{"formula": "VTiCa2O6", "sg": "P4/mmm, tetragonal", "case": "at 6 gigapascals", "xc": "r2SCAN", "remark": "doubtful", "magnetic moment [μB per atom]": 0.1}